{"formula": "YScSi2O7", "sg": "C2", "xc": "r2SCAN", "remark": "signs depend on the cell's orientation", "piezoelectric stress constant (e14) [C/m2]": -0.33, "piezoelectric stress constant (e16) [C/m2]": -0.21, "piezoelectric stress constant (e21) [C/m2]": 0.08, "piezoelectric stress constant (e22) [C/m2]": 0.33, "piezoelectric stress constant (e23) [C/m2]": 0.38, "piezoelectric stress constant (e25) [C/m2]": -0.14}
{"formula": "NaCuTe", "sg": "P4/nmm", "case": "holes", "xc": "r2SCAN with spin–orbit coupling", "Seebeck coefficient at 600 K and a carrier concentration of 1e+18 cm⁻³ [μV K⁻¹]": 568, "Seebeck coefficient at 600 K and a carrier concentration of 1e+19 cm⁻³ [μV K⁻¹]": 374, "Seebeck coefficient at 600 K and a carrier concentration of 1e+20 cm⁻³ [μV K⁻¹]": 208, "Seebeck coefficient at 600 K and a carrier concentration of 1e+21 cm⁻³ [μV K⁻¹]": 91}
{"formula": "topaz-type Al₂GeO₄F₂", "xc": "r2SCAN", "per cent change in a-axis length for a unit-cell volume change of 1 per cent": 0.25, "percent change in lattice parameter b per 1% change in volume": 0.36, "percentage change in lattice constant c for a volume change of 1%": 0.39}
{"formula": "CaB5O7F3", "sg": "Cmc21", "case": "holes", "xc": "HSE06 with spin–orbit coupling", "Seebeck coefficient at 600 K and a carrier concentration of 1e+18 cm⁻³ [μV K⁻¹]": 764, "Seebeck coefficient at 600 K and a carrier concentration of 1e+19 cm⁻³ [μV K⁻¹]": 566, "Seebeck coefficient at 600 K and a carrier concentration of 1e+20 cm⁻³ [μV K⁻¹]": 368, "Seebeck coefficient at 600 K and a carrier concentration of 1e+21 cm⁻³ [μV K⁻¹]": 179}
{"formula": "melilite-type Ba₂ZnGe₂OS₆", "case": "electrons", "xc": "HSE06 with spin–orbit coupling", "Seebeck coefficient at 900 K and a carrier concentration of 1e+18 cm⁻³ [μV K⁻¹]": -493, "Seebeck coefficient at 900 K and a carrier concentration of 1e+19 cm⁻³ [μV K⁻¹]": -299, "Seebeck coefficient at 900 K and a carrier concentration of 1e+20 cm⁻³ [μV K⁻¹]": -139}
{"formula": "monoclinic Ba₂P₇Br", "sg": "P2₁/m", "xc": "r2SCAN+rVV10 and r2SCAN", "Fröhlich α (electrons)": 1.74, "e⁻ polaron binding energy [meV]": 30, "polaron effective mass m*_p (electron) [m_0]": 1.1, "hole–LO-phonon Fröhlich coupling α_h": 2.05, "binding energy of the hole polaron [meV]": 36, "hole-polaron mass m_pol [m_0]": 1.3}
{"formula": "Cu4TiS4", "sg": "I-42m", "xc": "r2SCAN", "per cent change in a-axis length for a unit-cell volume change of 1 per cent": 0.31, "percentage change in lattice constant c for a volume change of 1%": 0.37}
{"formula": "monoclinic gallium titanium fluoride (GaTiF₅)", "sg": "C2/c", "xc": "r2SCAN+U", "remark": "has imaginary modes", "maximum imaginary frequency in the phonon spectrum (given as negative) [cm⁻¹]": -49, "highest lattice vibrational frequency [cm⁻¹]": 735, "frequency of the uppermost LO branch as q → 0 [cm⁻¹]": 735}
{"formula": "Cu2AlS3", "sg": "Imm2", "xc": "r2SCAN", "ρ_a(300 K) [μΩ-cm]": 25, "300 K resistivity in the b direction [μΩ-cm]": 58, "resistivity ρ_c at T = 300 K [μΩ-cm]": 49}
{"formula": "CoNi", "sg": "Pmma", "xc": "PBEsol", "EPC constant λ for minority-spin electrons": 0.35, "λ_tr (minority spin)": 0.39}
{"formula": "orthorhombic BaH₂TeO₂F₄", "sg": "Pmn2₁", "xc": "r2SCAN", "√⟨u²⟩ per Cartesian component for Ba at 298 K [angstrom]": 0.119, "√⟨u²⟩ per Cartesian component for H at 298 K [angstrom]": 0.185, "√⟨u²⟩ per Cartesian component for Te at 298 K [angstrom]": 0.107, "√⟨u²⟩ per Cartesian component for O at 298 K [angstrom]": 0.124, "√⟨u²⟩ per Cartesian component for F at 298 K [angstrom]": 0.151}
{"formula": "antifluorite Rb2S", "sg": "Fm-3m", "xc": "r2SCAN+rVV10", "√⟨u²⟩ per Cartesian component for Rb at 298 K [angstrom]": 0.161, "√⟨u²⟩ per Cartesian component for S at 298 K [angstrom]": 0.149}
{"formula": "Ca2In2O5", "sg": "Ima2", "case": "holes", "xc": "HSE06 with spin–orbit coupling", "Seebeck coefficient at 900 K and a carrier concentration of 1e+18 cm⁻³ [μV K⁻¹]": 647, "Seebeck coefficient at 900 K and a carrier concentration of 1e+19 cm⁻³ [μV K⁻¹]": 449, "Seebeck coefficient at 900 K and a carrier concentration of 1e+20 cm⁻³ [μV K⁻¹]": 250, "Seebeck coefficient at 900 K and a carrier concentration of 1e+21 cm⁻³ [μV K⁻¹]": 64}
{"formula": "trigonal calcium zinc phosphide (CaZn₂P₂)", "sg": "P-3m1", "xc": "r2SCAN with spin–orbit coupling", "remark": "The undoped crystal's own electrons and holes change the coefficient by 10 μV/K or more up to 10¹⁸ per cm³ at 900 K, and the second set's often at heavier doping and lower temperature too. Those values hang on the gap, and on giving electrons and holes the same relaxation time. r2SCAN usually makes a gap too narrow. HSE06 gives these bands a gap of 1.51 eV", "thermoelectric power of the undoped crystal at 600 K with density-of-states scattering [μV K⁻¹]": 266, "thermoelectric power of the undoped crystal at 900 K with density-of-states scattering [μV K⁻¹]": 142}
{"formula": "NbPd2", "sg": "Immm", "case": "Nb 3d core level, reference: niobium, in space group 229", "xc": "r2SCAN", "XPS binding energy referenced to E_F [eV]": 203.44, "core-level binding energy shift [eV]": 1.14, "initial-state shift [eV]": 1.26, "final-state contribution to the core-level shift [eV]": -0.12}
{"formula": "orthorhombic Ba₃As₂O", "sg": "Pbam", "xc": "r2SCAN+rVV10", "vibrational Helmholtz free energy at 50 K [meV/atom]": 23, "vibrational Helmholtz free energy at 100 K [meV/atom]": 16, "vibrational Helmholtz free energy at 200 K [meV/atom]": -11, "vibrational Helmholtz free energy at 298 K [meV/atom]": -49, "vibrational Helmholtz free energy at 600 K [meV/atom]": -210, "vibrational Helmholtz free energy at 1000 K [meV/atom]": -483}